Crystal  Space group  Case  Method  Remark  Substitution energy [eV]
Heusler MnCo2Si  Fm-3m  Ge substituting for Mn, 1 in 8  AM05  doubtful: it includes the strain energy of another functional's geometry  0.44
monoclinic ZrO2  P21/c  Zn substituting for Zr, 1 in 8  r2SCAN+rVV10  doubtful: it includes the strain energy of another functional's geometry  11.04
hexagonal ZnCu6Pd  P-6m2  point defect Sn(Zn), site fraction 1/6  r2SCAN  -  0.35
orthorhombic ZnP2O4H4  Pmma  point defect S(O) (2-fold site), site fraction 1/16  HSE06+D3(BJ)  doubtful: the cell isn't fully relaxed  2.81
hexagonal Ta4SrO11  P6322  point defect Ge(O) (site 3 of 3), site fraction 1/22  MACE-MPA-0 (machine-learned potential)  -  7.54
Rb2PbSnF6  R3  Cl substituting for F (next to 1 Sn), 1 in 24  MS-PBEl  doubtful: it includes the strain energy of another functional's geometry  1.64
RuIr  I41/amd  Au substituting for Ir, 1 in 16  LAK  doubtful: it includes the strain energy of another functional's geometry  1.51
orthorhombic Pt2YGe  Pnma  point defect In(Ge), site fraction 1/8  PET-OMat-S (machine-learned potential)  -  0.84